Computed values

Q: What does DFT-r2SCAN give for ordered CaIn0.2Ga0.8 (P4/mmm)?
A: The σ_abs/V for a small spherical nanoparticle in water at λ = 400–700 nm is 25 μm²/μm³ and the σ_abs/V for a small spherical nanoparticle in water at λ = 700–1350 nm is 5.4 μm²/μm³.

Task: estimate the DFT-r2SCAN result for TaNi4B2 (Cmmm).
Answer: σ_abs/V for a small spherical nanoparticle in water at λ = 400–700 nm 16 μm²/μm³ and σ_abs/V for a small spherical nanoparticle in water at λ = 700–1350 nm 4.2 μm²/μm³

Task: estimate the DFT-r2SCAN result for Zr4InSbN2 (P-6m2).
Answer: σ_abs/V for a small spherical nanoparticle in water at λ = 400–700 nm 15 μm²/μm³ and σ_abs/V for a small spherical nanoparticle in water at λ = 700–1350 nm 5.2 μm²/μm³

Q: What does DFT-r2SCAN give for Sc5RuRh4 (P4/mmm)?
A: The σ_abs/V for a small spherical nanoparticle in water at λ = 400–700 nm is 21 μm²/μm³ and the σ_abs/V for a small spherical nanoparticle in water at λ = 700–1350 nm is 5.3 μm²/μm³.

Task: estimate the DFT-r2SCAN result for Ni5S4 (I-42m).
Answer: σ_abs/V for a small spherical nanoparticle in water at λ = 400–700 nm 30 μm²/μm³ and σ_abs/V for a small spherical nanoparticle in water at λ = 700–1350 nm 5.7 μm²/μm³

Task: estimate the DFT-r2SCAN result for Sc3Sb2O2 (C2/m).
Answer: σ_abs/V for a small spherical nanoparticle in water at λ = 400–700 nm 12 μm²/μm³ and σ_abs/V for a small spherical nanoparticle in water at λ = 700–1350 nm 5.0 μm²/μm³

Task: estimate the DFT-r2SCAN result for La4Ag2Au3 (C2/m).
Answer: σ_abs/V for a small spherical nanoparticle in water at λ = 400–700 nm 28 μm²/μm³ and σ_abs/V for a small spherical nanoparticle in water at λ = 700–1350 nm 4.8 μm²/μm³

Task: estimate the DFT-r2SCAN result for Zn5Ga4Al (Pmmn).
Answer: σ_abs/V for a small spherical nanoparticle in water at λ = 400–700 nm 4.6 μm²/μm³ and σ_abs/V for a small spherical nanoparticle in water at λ = 700–1350 nm 1.2 μm²/μm³

Task: estimate the DFT-r2SCAN result for WMo4Al (C2/m).
Answer: σ_abs/V for a small spherical nanoparticle in water at λ = 400–700 nm 8.3 μm²/μm³ and σ_abs/V for a small spherical nanoparticle in water at λ = 700–1350 nm 3.1 μm²/μm³

Q: What does DFT-r2SCAN give for SrMgGe2 (Pnma)?
A: The σ_abs/V for a small spherical nanoparticle in water at λ = 400–700 nm is 11 μm²/μm³ and the σ_abs/V for a small spherical nanoparticle in water at λ = 700–1350 nm is 5.8 μm²/μm³.

Q: What does DFT-r2SCAN give for RhPt2Au (R-3m)?
A: The σ_abs/V for a small spherical nanoparticle in water at λ = 400–700 nm is 13 μm²/μm³ and the σ_abs/V for a small spherical nanoparticle in water at λ = 700–1350 nm is 2.7 μm²/μm³.

Q: What does DFT-r2SCAN give for ordered SrIr2Sn1.5Ge0.5 (P-4m2)?
A: The σ_abs/V for a small spherical nanoparticle in water at λ = 400–700 nm is 24 μm²/μm³ and the σ_abs/V for a small spherical nanoparticle in water at λ = 700–1350 nm is 5.3 μm²/μm³.